Computed values

| Crystal | System | Theory | Remark | Thermochemical threshold energy at 0 K [eV] |
|---|---|---|---|---|
| gas-phase dissociative ionization e⁻ + SiMeBr2 → SiMeBr⁺ + Br + 2 e⁻ | - | ωB97M-V//ωB97X-D3(BJ) | not checked against measurements | 10.95 |
| gas-phase dissociative ionization e⁻ + GeEt2Cl2 → GeEt2Cl + Cl⁺ + 2 e⁻ | - | r²SCAN-D4//ωB97X-D3(BJ) | not checked against measurements | 17.27 |
| gas-phase dissociative electron attachment e⁻ + Me2S → CH3SCH2⁻ (rearranged) + H | parent molecule: dimethyl sulfide | PBE0-D3(BJ)//ωB97X-D3(BJ) | not checked against measurements | 1.70 |
| the gas-phase dissociative electron attachment e⁻ + SiMe2F → SiMeF⁻ + CH3 | - | ωB97M-V//ωB97X-D3(BJ) | not checked against measurements | 1.95 |
| gas-phase dissociative electron attachment e⁻ + AlCl(SMe) → Al(SMe)⁻ + Cl | - | PBE0-D3(BJ)//ωB97X-D3(BJ) | not checked against measurements | 2.97 |
| loss of F⁻ from CF$_3$CHFCHF$_2$ on gas-phase electron attachment to leave neutral CF$_3$CHFCHF | parent molecule: 1,1,1,2,3,3-hexafluoropropane | PBE0-D3(BJ)//ωB97X-D3(BJ) | not checked against measurements | 1.60 |
| appearance of O⁺ from gaseous SO$_2$F under electron impact (co-products: SOF + 2 e⁻) | - | ωB97M-V//ωB97X-D3(BJ) | not checked against measurements | 17.37 |
| gas-phase dissociative ionization e⁻ + Al(OEt) → Al + OEt⁺ (rearranged) + 2 e⁻ | - | ωB97M-V//ωB97X-D3(BJ) | not checked against measurements | 11.32 |
| NH$_2$⁻ formation from CrO$_2$Cl(NH$_2$) by gas-phase DEA with loss of neutral CrO$_2$Cl | - | PBE0-D3(BJ)//ωB97X-D3(BJ) | not checked against measurements; the double hybrid and the other functionals disagree | 2.26 |
| loss of Cl⁻ from CoCl$_2$(OH) on gas-phase electron attachment to leave neutral CoCl(OH) | - | r²SCAN-D4//ωB97X-D3(BJ) | not checked against measurements | -0.90 |
| gas-phase dissociative electron attachment e⁻ + Bi(OMe)3 → Bi(OMe)2⁻ + OCH3 | - | PBE0-D3(BJ)//ωB97X-D3(BJ) | not checked against measurements | 1.14 |
| gas-phase dissociative electron attachment e⁻ + TeMe(CF3) → Te(CF3)⁻ + CH3 | - | CCSD(T)//ωB97X-D3(BJ) | not checked against measurements | -0.32 |
| gas-phase dissociative ionization e⁻ + Nb(NtBu)Cl2 → Nb(NtBu)Cl + Cl⁺ + 2 e⁻ | - | r²SCAN-D4//ωB97X-D3(BJ) | not checked against measurements | 18.01 |
| dipolar dissociation (DD) channel e⁻ + WHF$_4$ → F⁻ + [WHF$_3$]⁺ + e⁻ (gas phase) | - | CCSD(T)//ωB97X-D3(BJ) | not checked against measurements | 10.20 |
| gas-phase ion-pair formation e⁻ + Hf(NMe2) → Hf⁺ + NMe2⁻ + e⁻ | - | ωB97M-V//ωB97X-D3(BJ) | not checked against measurements; spin-contaminated; an atom's spin-orbit lowering may be too small | 9.86 |
| the gas-phase dissociative ionization e⁻ + WCp(CO)2(NO) → WCp(CO)2 + NO⁺ + 2 e⁻ | - | B2GP-PLYP-D3(BJ)//ωB97X-D3(BJ) | not checked against measurements; a ground state's spin is unsure | 14.07 |